r²SCAN predicts that tetragonal Cu3NiSc4 (P4/mmm) has a G-modulus of 43.5 GPa, a tensile modulus of 114 GPa, a Poisson's ratio σ of 0.31, a density ρ of 5.37 g/cc, an incompressibility K of 101 GPa and an A_U of 0.09.

r²SCAN gives rhombohedral IrNi6Ca3B2 (R-3m) a G-modulus of 60.3 GPa, a tensile modulus of 156 GPa, a Poisson's ratio σ of 0.30, a density ρ of 7.04 g/cc, an incompressibility K of 127 GPa and an A_U of 0.20.

r²SCAN+rVV10 predicts that orthorhombic SnSCNF (Pnma) has a G-modulus of 8.3 GPa, a tensile modulus of 21.7 GPa, a Poisson's ratio σ of 0.30, a density ρ of 3.35 g/cc, an incompressibility K of 16.3 GPa and an A_U of 1.9.

r²SCAN+rVV10 gives monoclinic PtO4 (C2/m) a G-modulus of 27.4 GPa, a tensile modulus of 68.6 GPa, a Poisson's ratio σ of 0.25, a density ρ of 6.56 g/cc, an incompressibility K of 24.5 GPa and an A_U of 13.

r²SCAN predicts that tetragonal Ga2PdBaGe (I4mm) has a G-modulus of 30.3 GPa, a tensile modulus of 79.1 GPa, a Poisson's ratio σ of 0.31, a density ρ of 6.93 g/cc, an incompressibility K of 67.7 GPa and an A_U of 0.20.

r²SCAN predicts that Y3NiIn3Ga2 (P-62m) has a G-modulus of 59.4 GPa, a tensile modulus of 144 GPa, a Poisson's ratio σ of 0.21, a density ρ of 6.94 g/cc, an incompressibility K of 83.3 GPa and an A_U of 0.24.

r²SCAN+U predicts that Co3Cr3Te2O16 (Cm) has a G-modulus of 79.9 GPa, a tensile modulus of 200 GPa, a Poisson's ratio σ of 0.25, a density ρ of 5.44 g/cc, an incompressibility K of 132 GPa and an A_U of 0.04.

r²SCAN predicts that tetragonal PtCrTi2N (P4/mmm) has a G-modulus of 115 GPa, a tensile modulus of 292 GPa, a Poisson's ratio σ of 0.26, a density ρ of 9.05 g/cc, an incompressibility K of 206 GPa and an A_U of 0.21.